{"formula": "ordered Hf0.5Zr0.5SiC2", "sg": "Cm", "xc": "r2SCAN+rVV10", "mixing enthalpy with respect to Cm HfSiC2 and Cm ZrSiC2 [meV per atom]": -0.187}